Computed values

- monoclinic CoNi2Al4(1 0 0) slab (space group C2/m), 4.4 Å thick film: vdW-DF3-opt2 (remark: doubtful: it includes the strain energy of another functional's geometry) surface energy per unit area 1.61 J/m²
- tetragonal Zr2AuAl2(1 0 0) slab (space group P4/mbm), 19.7 Å thick film: DFT-PBEsol surface energy per unit area 1.99 J/m²
- tetragonal Ca2BeN2(1 0 0) slab (space group I4/mmm), 7.0 Å thick film: DFT-PBEsol surface energy per unit area 1.44 J/m²
- orthorhombic CaNbBi2O8(1 0 0) slab (space group Cmmm), 10.4 Å thick film: DFT-HSE06 (remark: doubtful: it includes the strain energy of another functional's geometry) surface energy per unit area 0.55 J/m²
- η-Mn3N2(1 0 1) slab (space group I4/mmm), 8.2 Å thick film: DFT-r2SCAN (remark: not the ground state) surface energy per unit area 1.77 J/m²
- monoclinic ordered AlP0.4As0.6(1 0 0) slab (space group C2), 8.8 Å thick film: DFT-r2SCAN surface energy per unit area 1.67 J/m²
- monoclinic MgHf5N6(0 1 0) slab (space group C2/m), 14.2 Å thick film: DFT-r2SCAN surface energy per unit area 3.31 J/m²
- tetragonal VPd(1 1 0) slab (space group P4/mmm), 7.5 Å thick film: DFT-PBEsol surface energy per unit area 2.56 J/m²